Computed values

As measured, TaSe2 (R3m) has a density of 8.6 g/cm³ (3R). r2SCAN+D4 predicts that 3R-TaSe2 [R3m] has a mass density of 8.27 g/cc and a decomposition energy (negative if stable) of -77 meV atom⁻¹.